DFT results

HSE06 hybrid DFT run on Mo₄Cr intermetallic (I4/m, tetragonal), (110) slab, 4.9 Å thick film finished: work function φ = 4.27 eV
r2SCAN+D3(BJ) run on RuP₃ (ruthenium phosphide) (P1̄, triclinic), (001) slab, 18.1 Å thick film finished: work function φ = 5.23 eV
DFT (PBEsol) run on MnPt3 (P63/mmc), (0001) surface, 9.0 Å film finished: work function φ = 5.37 eV
DFT (PBEsol) run on La₅CoAu₂ intermetallic (Pbam, orthorhombic), (100) slab, 4.5 Å thick film finished: work function φ = 2.73 eV
r2SCAN meta-GGA run on PtPdCu2, (110) film, about 8 Å thick, with Mg for the outermost Cu finished: work function φ = 4.22 eV
DFT (PBEsol) run on NbAu intermetallic (Cmme, orthorhombic), (100) slab, 5.4 Å thick film finished: work function φ = 4.30 eV
DFT (PBEsol) run on TaMn₂Si (tantalum manganese silicide) (Fm3̄m, cubic), (110) slab, 8.2 Å thick film finished: work function φ = 4.62 eV
optB88-vdW run on Nb₃V intermetallic (Fm3̄m, cubic), (110) slab, 4.5 Å thick film finished: work function φ = 4.09 eV
HSE06 hybrid DFT run on Mg2RhAu (P4/mmm), (110) surface, 9.1 Å film finished: work function φ = 4.32 eV
mBEEF run on Ti₂Pd₂AlSb (titanium palladium aluminum antimonide) (I4̄2d, tetragonal), (110) slab, 6.4 Å thick film finished: work function φ = 4.21 eV
GAM run on ZrIrP (zirconium iridium phosphide) (Pnma, orthorhombic), (100) slab, 6.5 Å thick film finished: work function φ = 4.32 eV
DFT-LDA run on Pt₄Ni₄Ga intermetallic (I4/mmm, tetragonal), (100) slab, 7.8 Å thick film (remark: doubtful) finished: work function φ = 4.87 eV